{"compound": "TiCoBe3", "space_group": "P4/mmm", "method": "DFT-r2SCAN", "volume [Å³ per atom]": 10.1}
{"compound": "NbMoCl6", "space_group": "C2", "method": "r2SCAN+U", "net magnetic moment [μB per atom]": 0.12}
{"compound": "F6 Li1 Sc1 Sr1", "space_group": "P-31c, #163", "method": "DD-r2SCANH with spin-orbit coupling", "excess of the least direct gap over the band gap by DD-r2SCANH [eV]": 0.02}
{"compound": "Bi2 Ni1", "space_group": "C2/m, #12", "method": "r2SCAN+rVV10", "volume [Å³ per atom]": 24.0}